Calculated properties

Within hybrid DFT (HSE06), the rhombohedral CaZnPH(11-20) surface (space group R-3m) (film thickness 8.0 Å) is found to have an ionization energy of 4.50 eV.
the orthorhombic-I ZrO$_2$(010) surface (space group Pbca) (film thickness 10.0 Å) was studied in HISS, where its ionization energy equals 8.79 eV.
the cubic Fr$_2$TlRhF$_6$(110) surface (space group Fm-3m) (film thickness 13.1 Å) was studied in TM, where its ionization energy equals 4.56 eV.
The (100) surface of Ag2GaBS4 (space group I-4) (11.0 Å film) was studied in hybrid DFT (HSE06), where its ionization energy equals 6.29 eV.
the orthorhombic Mg$_2$ZnO$_3$(010) surface (space group Ama2) (film thickness 4.0 Å) was studied in DFT (r2SCAN), where its ionization energy equals 5.81 eV.
the hexagonal Sr$_2$Zn$_2$GeSn(11-20) surface (space group P-6m2) (film thickness 4.5 Å) was studied in HSE12 (remark: doubtful: this k-mesh is coarse for a metal), where its ionization energy equals 3.45 eV.
A sheet of UO$_2$F$_2$ was studied in DFT (r2SCAN), where its ionization energy equals 9.22 eV.
the tetragonal MgBeZn$_2$O$_4$(100) surface (space group I-42m) (film thickness 4.4 Å) was studied in DFT-PBEsol, where its ionization energy equals 5.62 eV.
Within DFT (r2SCAN), the hexagonal Na$_2$AgAuTe$_2$(11-20) surface (space group P-6m2) (film thickness 4.7 Å) is found to have an ionization energy of 4.49 eV.
the rhombohedral Cs$_4$BeP$_2$(10-10) surface (space group R-3m) (film thickness 5.2 Å) was studied in HLE16, where its ionization energy equals 1.49 eV.
Within DFT-PBEsol, the orthorhombic Rb$_3$AuSn$_4$(100) surface (space group Pmmn) (film thickness 17.7 Å) is found to have an ionization energy of 3.09 eV.
Within DFT-PBEsol, a sheet of Pt3S2Te2Se2 is found to have an ionization energy of 5.14 eV.
Within HISS, the trigonal GaAl$_3$P$_2$As$_2$(11-20) surface (space group P3m1) (film thickness 3.9 Å) is found to have an ionization energy of 6.52 eV.
A sheet of SnPtSe4 (space group C2/m) (1 layer) was studied in rev-vdW-DF2, where its ionization energy equals 5.63 eV.
Within DFT (LDA), the orthorhombic IrPTe(010) surface (space group Pca2$_1$) (film thickness 12.1 Å) is found to have an ionization energy of 5.27 eV.
the tetragonal Cs$_2$TiBr$_5$I(100) surface (space group I4mm) (film thickness 3.8 Å) was studied in DFT-PBEsol, where its ionization energy equals 6.04 eV.
the tetragonal K$_2$NaNbO$_4$(100) surface (space group I-4) (film thickness 8.6 Å) was studied in DFT-PBEsol, where its ionization energy equals 4.52 eV.
Within DFT (r2SCAN), the trigonal Rb$_2$LiIrH$_6$(11-20) surface (space group P-3m1) (film thickness 11.8 Å) is found to have an ionization energy of 4.14 eV.
the monoclinic KNaTl$_2$O$_2$(010) surface (space group Cm) (film thickness 7.1 Å) was studied in WC, where its ionization energy equals 3.55 eV.
Within optB88-vdW, a neutral S vacancy (next to 1 Bi and 2 Sb) in a sheet of Bi2Sb2S3Te3 (20-atom cell) is found to have an ionization energy of 4.90 eV.
A sheet of monoclinic CaOCl (space group C2/m) (N = 3 layers) was studied in r2SCAN+D3(BJ)-ATM, where its ionization energy equals 7.69 eV.
The (11-20) surface of In2S3 (space group R-3c) (13.1 Å film) was studied in DFT (LDA), where its ionization energy equals 6.36 eV.
Within HSE12s, the (001) surface of scheelite-type CsTcO4 (space group I41/a) (13.9 Å film) is found to have an ionization energy of 8.80 eV.
The (100) surface of TiVO4 (space group Pmma) (5.7 Å film) was studied in hybrid DFT (HSE06), where its ionization energy equals 5.75 eV.